Within r2SCAN+rVV10, Pm-3m SrHg(100) on R-3m CuCrO2(1-102) is found to have a shortest interatomic distance across the interface of 2.40 Å and a potential step due to the interface dipole of -1.19 eV.
Within r2SCAN+rVV10, Fm-3m Al(110) on Pnma MoO3(100) is found to have a shortest interatomic distance across the interface of 1.72 Å and a potential step due to the interface dipole of -2.49 eV.
Within r2SCAN+rVV10, P42/nmc HfO2(001) on Fd-3m Ca2Ta2O7(100) is found to have a shortest interatomic distance across the interface of 1.99 Å and a potential step due to the interface dipole of -1.13 eV.
Within r2SCAN+rVV10, P4/mmm CoPt(101) on C2/c CaAl4O7(100) is found to have a shortest interatomic distance across the interface of 1.91 Å and a potential step due to the interface dipole of 1.60 eV.
AlB2-type ThNi2 (10-10) on an orthorhombic RuB2 (110) substrate was studied in r2SCAN+rVV10, where its shortest interatomic distance across the interface equals 1.93 Å.
Within r2SCAN+rVV10, orthorhombic ZrGe2 (001) on an orthorhombic LaOS (110) substrate is found to have a shortest interatomic distance across the interface of 1.88 Å and a potential step due to the interface dipole of 0.654 eV.
Within r2SCAN+rVV10, fcc Pd (100) on a monoclinic PbTi3O7 (001) substrate, lattice match 4 is found to have a shortest interatomic distance across the interface of 2.08 Å and a potential step due to the interface dipole of 1.11 eV.
Within r2SCAN+rVV10, cubic ZrN (100) on a rhombohedral Ga2O3 (01-12) substrate is found to have a shortest interatomic distance across the interface of 2.07 Å and a potential step due to the interface dipole of -1.45 eV.
Within r2SCAN+rVV10, fcc Cu (110) on a cubic PbSe (110) substrate, lattice match 2 is found to have a shortest interatomic distance across the interface of 2.40 Å and a potential step due to the interface dipole of 0.135 eV.
cubic TiRu (110) on a chalcopyrite CuInTe2 (110) substrate was studied in r2SCAN+rVV10, where its shortest interatomic distance across the interface equals 2.52 Å and its potential step due to the interface dipole equals 0.314 eV.
Within r2SCAN+rVV10, L12 Ni3Si (100) on a columbite MgNb2O6 (110) substrate, lattice match 4 is found to have a shortest interatomic distance across the interface of 1.85 Å and a potential step due to the interface dipole of 0.160 eV.
hexagonal HfB2 (10-11) on a cubic CaO (100) substrate was studied in r2SCAN+rVV10, where its shortest interatomic distance across the interface equals 2.12 Å and its potential step due to the interface dipole equals 2.54 eV.